Calculated properties

## wurtzite aluminum nitride, complex formed by a Ca atom occupying an Al lattice site and a Ga atom occupying an Al lattice site, charge +1, spin 1, about C1 symmetry, nucleus: Al with 4 N at 1.85 to 1.91 Å, 3.93 Å from the atom with the most spin
r2SCAN on HSE06 geometries results
e²qQ/h of ²⁷Al: 5.71 MHz
net spin within the atom's Voronoi cell: -0.006 electrons